Relaxed structures from a DFT study of the etch step (*NH)2(*O)SiF + H2O(g) → (*NH)2SiF(OH) + *OH (H2O breaking the Si-O back bond) on amorphous Si2N2O with 1.7 NH2, 3.4 OH and 3.4 NH per nm²

They can include metastable forms, forms that only their symmetry keeps from distorting, and reference structures, such as a clean host or a free molecule. Many lattices were held, and may come from another functional. Learned potentials proposed many of the starting structures, and made any amorphous part.

A slab (1 F, 25 H, 38 N, 18 O and 35 Si atoms), relaxed in r2SCAN+rVV10 with the first 43 atoms held:
117
Lattice="10.922 0 0 0.0679 10.7905 0 0 0 25" pbc="T T F"
H 0.708 9.594 6
H 10.115 7.177 6.79
N 0.896 10.101 6.853
H 7.609 5.787 6.981
H 4.85 7.588 7.139
H 3.106 3.447 7.18
H 0.412 4.178 7.151
H 6.426 8.573 7.28
H 3.903 5.499 7.486
H 7.761 3.693 7.649
O 9.733 1.228 7.785
H 4.053 0.94 7.923
N 7.094 8.241 7.956
Si 10.594 10.637 7.956
N 2.712 3.195 8.079
Si 4.576 6.609 8.206
Si 7.427 6.565 8.23
Si 10.137 7.73 8.165
N 9.49 9.339 8.226
N 7.232 0.273 8.261
Si 1.631 9.395 8.302
H 3.095 9.39 8.338
N 7.762 3.069 8.437
Si 1.142 3.917 8.402
H 6.286 0.528 8.525
Si 8.35 1.501 8.583
N 0.922 7.84 8.628
Si 3.59 1.934 8.909
Si 7.85 9.495 8.861
N 6.018 6.035 9.082
N 8.939 6.819 9.06
N 0.775 10.541 9.269
N 3.588 7.161 9.469
O 0.424 2.97 9.571
N 1.164 5.246 9.554
Si 1.85 6.815 9.665
O 4.874 2.335 9.835
O 2.588 1.441 10.069
Si 8.107 3.356 10.133
N 8.503 1.684 10.305
N 9.365 4.446 10.44
Si 9.002 6.091 10.548
Si 0.161 4.258 10.594
Si 1.457 0.438 10.612
N 7.65 9.655 10.615
Si 6.161 5.463 10.726
N 6.69 3.828 10.953
Si 3.85 7.207 11.183
Si 7.766 0.533 11.251
Si 5.583 2.549 11.275
O 10.332 6.618 11.289
O 2.435 10.026 11.289
N 7.516 6.314 11.376
N 2.115 7.242 11.361
O 4.799 5.909 11.495
N 0.417 1.043 11.875
N 6.266 1.097 11.956
Si 1.798 8.768 12.094
N 0.129 9.099 12.096
O 4.381 8.402 12.156
O 4.59 3.316 12.257
N 0.408 4.036 12.337
Si 7.945 9.226 12.34
N 8.796 10.735 12.536
Si 10.403 7.635 12.565
Si 10.461 10.616 12.679
Si 0.807 2.423 12.858
Si 7.965 6.428 13.024
N 8.804 7.92 12.974
H 2.713 5.402 13.123
N 2.425 2.248 13.293
N 6.627 9.377 13.449
Si 5.905 0.217 13.465
Si 3.639 3.417 13.528
Si 10.692 5.073 13.743
N 8.931 5.164 13.743
N 0.348 6.717 13.702
N 2.297 8.645 13.746
Si 3.961 9.002 13.687
O 3.208 4.943 13.817
N 4.29 10.719 13.79
O 10.876 2.166 14.249
N 6.835 6.488 14.279
O 10.713 10.5 14.307
Si 3.216 1.189 14.42
O 6.546 1.112 14.683
Si 6.432 8.131 14.724
Si 1.33 7.64 14.803
N 4.29 2.543 14.874
O 6.686 3.816 14.931
Si 7.678 5.102 14.996
N 4.749 8.209 14.965
Si 0.313 0.909 15.234
N 0.366 4.564 15.262
H 4.286 7.355 15.273
Si 5.935 2.446 15.399
H 10.774 9.162 15.397
N 1.994 0.721 15.516
H 10.929 3.66 15.544
O 0.407 8.5 15.839
N 2.194 6.618 15.87
O 7.329 8.556 16.02
H 3.164 3.549 16.19
H 2.211 0.06 16.254
Si 1.529 5.124 16.384
H 7.722 7.818 16.503
N 8.246 5.338 16.576
H 9.538 0.838 16.676
O 10.485 1.009 16.66
H 9.22 5.586 16.71
H 2.503 7.151 16.681
O 2.61 4.011 16.843
N 6.176 2.238 17.07
H 7.951 4.693 17.297
H 6.204 1.291 17.421
H 5.688 2.834 17.724
F 0.756 5.389 17.761

A slab (1 F, 25 H, 38 N, 18 O and 35 Si atoms), relaxed in r2SCAN+rVV10 with the first 43 atoms held:
117
Lattice="10.922 0 0 0.0679 10.7905 0 0 0 25" pbc="T T F"
H 0.708 9.594 6
H 10.115 7.177 6.79
N 0.896 10.101 6.853
H 7.608 5.787 6.981
H 4.85 7.588 7.139
H 3.106 3.447 7.18
H 0.412 4.178 7.15
H 6.426 8.573 7.28
H 3.903 5.499 7.486
H 7.761 3.693 7.649
O 9.733 1.228 7.785
H 4.053 0.94 7.923
N 7.094 8.241 7.956
Si 10.594 10.637 7.956
N 2.712 3.195 8.079
Si 4.576 6.609 8.206
Si 7.427 6.565 8.23
Si 10.137 7.73 8.165
N 9.49 9.339 8.226
N 7.232 0.273 8.261
Si 1.631 9.395 8.302
H 3.095 9.39 8.338
N 7.762 3.068 8.436
Si 1.142 3.917 8.402
H 6.286 0.528 8.525
Si 8.35 1.5 8.583
N 0.922 7.84 8.628
Si 3.59 1.934 8.909
Si 7.85 9.495 8.861
N 6.018 6.035 9.082
N 8.939 6.819 9.06
N 0.775 10.541 9.269
N 3.588 7.161 9.469
O 0.424 2.97 9.571
N 1.164 5.246 9.554
Si 1.85 6.815 9.665
O 4.874 2.335 9.835
O 2.588 1.441 10.069
Si 8.107 3.356 10.133
N 8.503 1.684 10.304
N 9.365 4.446 10.44
Si 9.002 6.091 10.548
Si 0.161 4.258 10.594
Si 1.462 0.435 10.613
N 7.661 9.658 10.616
Si 6.161 5.458 10.719
N 6.689 3.825 10.952
Si 3.834 7.169 11.195
Si 7.777 0.535 11.253
Si 5.583 2.547 11.279
O 10.33 6.614 11.293
N 2.1 7.246 11.349
O 2.445 10.024 11.287
N 7.513 6.315 11.372
O 4.799 5.884 11.483
N 0.451 1.037 11.902
N 6.275 1.092 11.948
Si 1.8 8.761 12.076
N 0.133 9.099 12.092
O 4.386 8.374 12.156
O 4.613 3.272 12.307
N 0.378 4.023 12.342
Si 7.955 9.233 12.333
N 8.812 10.74 12.538
Si 10.397 7.64 12.56
Si 10.475 10.611 12.695
Si 0.82 2.429 12.879
Si 7.954 6.433 13.016
N 8.799 7.922 12.971
N 2.429 2.318 13.367
N 6.633 9.391 13.44
Si 5.908 0.228 13.454
Si 3.688 3.455 13.594
Si 10.671 5.068 13.716
N 8.911 5.167 13.738
N 0.316 6.717 13.711
N 2.308 8.631 13.732
Si 3.97 9.005 13.667
O 3.435 5.021 13.763
N 4.29 10.724 13.785
O 10.872 2.125 14.259
N 6.83 6.506 14.282
O 10.726 10.446 14.326
Si 3.224 1.2 14.44
H 3.067 5.486 14.555
O 6.558 1.115 14.673
Si 6.449 8.157 14.711
Si 1.363 7.6 14.76
N 4.302 2.523 14.94
O 6.682 3.823 14.96
Si 7.666 5.116 14.997
N 4.756 8.215 14.961
H 4.383 7.285 15.127
Si 0.318 0.87 15.24
N 0.315 4.527 15.244
Si 5.956 2.434 15.421
N 2 0.692 15.52
H 10.876 3.61 15.481
H 10.868 9.087 15.521
N 2.248 6.445 15.711
O 0.54 8.423 15.905
O 7.346 8.591 16.006
H 2.287 10.763 16.203
H 3.028 3.457 16.324
Si 1.427 5.082 16.396
H 2.833 6.899 16.41
H 7.666 7.85 16.537
N 8.216 5.364 16.585
H 9.533 0.834 16.668
O 10.487 0.968 16.667
H 9.166 5.687 16.726
O 2.476 3.975 16.936
N 6.265 2.205 17.082
H 7.987 4.664 17.279
H 6.265 1.254 17.424
F 0.66 5.521 17.719
H 5.825 2.812 17.76
